r2SCAN meta-GGA run on MnNi4Zn3 (I4/mmm) finished: ρ_calc = 8.59 g/cm^3, formation energy ΔEcp relative to the most competing phases = 30 meV atom⁻¹, cohesive energy Ec = 3.52 eV atom⁻¹, DOS at the Fermi level = 0.33 per eV per atom
r2SCAN meta-GGA run on K2HgSnTe4 (I-42m), gap: HSE06, wavelength: 589, thickness: 500 finished: theoretical EP at the smallest direct gap = 0.68 eV
r2SCAN meta-GGA run on MgHfN2 (I41/amd) finished: formation energy from the elements = -1.68 eV atom⁻¹
r2SCAN meta-GGA run on ReIr3 (P63/mmc), (0001) surface finished: work function φ = 5.47 eV